- gaseous LaCl2(OSiMe3): PBE0-D3(BJ) dipole moment 4.38 D, HOMO energy -8.17 eV, computed HOMO-LUMO gap 6.12 eV, zero-point energy 305.1 kJ/mol, standard entropy at 298 K 518 J/(mol K), harmonic wavenumber of the strongest infrared band 928 cm-1
- amorphous mixed oxide of indium, gallium and zinc in the atomic proportions 5:1:3, O atom (bonded to 2 In and 2 Zn; 2.88 Å from the defect) at an O vacancy holding one H (charge -1; as H on metal; the missing O was bonded to 1 Ga and 2 Zn; nearest metals In at 1.6 Å, In at 1.8 Å, Zn at 1.9 Å, Zn at 3.5 Å and In at 3.6 Å): HSE06 on r2SCAN geometries (remark: such values missed their lab check; a learned potential made the glass; it may ionize in a larger cell; metals trap two of the electrons, and in HSE06 such forms are almost never as stable as charge +1) quadrupole coupling C_Q of ¹⁷O 1.97 MHz
- amorphous mixed oxide of indium, gallium and zinc in the atomic proportions 2:2:1, O atom (bonded to 2 Ga; to 2 Ga and 1 Zn without the defect; 1.34 Å from the defect) at interstitial H (charge -1; as a hydroxyl; nearest metals Zn at 2.3 Å, Ga at 2.4 Å, Ga at 2.4 Å, In at 2.8 Å and In at 2.9 Å): LAK on r2SCAN geometries (remark: such values missed their lab check; a learned potential made the glass; it may ionize in a larger cell; metals trap two of the electrons, and in HSE06 such forms are almost never as stable as charge +1) quadrupole coupling C_Q of ¹⁷O -5.71 MHz
- Ag [Fm-3m], H interstitial (H(i)): PBEsol + defect scattering theory residual resistivity in the dilute limit 1.85 μΩ cm per at.%